First-principles data

Compound  System  Method  Remark  Silicon 2p3/2 ionisation energy referred to the adsorbate-free surface's vacuum level after calibration against a single measured line [eV]  ΔBE(Si 2p3/2) vs. the substrate peak [eV]
bare Si(100), with buckled dimers (p(2×2))  surface Si atom (bonded to 3 Si, and to S of the adsorbate; 0.4 Å below the adsorbate-free surface's top heavy atom; one of 2 alike) beside intact adsorbed SF4, coverage 0.85 per nm²  PBEsol ΔSCF on r²SCAN+rVV10 geometries  its lab check passed, but had no case like this; at best metastable, as a reacted form is lower  104.32  -0.02